Calculated properties

compound & system & functional & remark & ¹⁷O isotropic hfcc [MHz] & smallest-magnitude principal value of the ¹⁷O hyperfine tensor [MHz] & intermediate-magnitude ¹⁷O A-tensor principal component [MHz] & largest-magnitude principal component of the oxygen-17 hyperfine interaction [MHz] \\
\hline
amorphous InGaZnO4 of low density (5.53 g/cm³) & O atom (neighbours In at 2.13 Å (which has 5 O), In at 2.17 Å (3 O), In at 2.24 Å (5 O), In at 2.62 Å (6 O); 2.59 Å from the defect) at an O vacancy holding one H (charge 0; as H on metal; the missing O was bonded to 2 In and 1 Zn; nearest metals Zn at 1.9 Å, In at 2.2 Å, In at 2.2 Å, In at 3.2 Å and Zn at 3.2 Å) & HSE06 on r2SCAN geometries & not checked against measurements; a learned potential made the glass; it may ionize in a larger cell; this form is never the stable one in HSE06 & -53.1 & -42.2 & -42.4 & -74.6 \\